amorphous InGaZnO4 with a surface OH concentration of 6.9 × 10¹⁴ cm⁻², etch step *Ga + *OH + HF(g) + H2O(g) → *Ga-F + H2O(g) + H2O(g) (HF turning OH into H2O, with H2O as the proton's relay, with its F going to Ga), 1.16 nm² cell
functional: rev-vdW-DF2//r2SCAN+rVV10
remark: not checked against measurements; no saddle was found; one patch of a glass that a learned potential made; the barrier from the intact adsorbed state is unknown; the surface is metastable, as it has a lower form
overall barrier (largest rise from any state to a later one, desorption included): 1.23 eV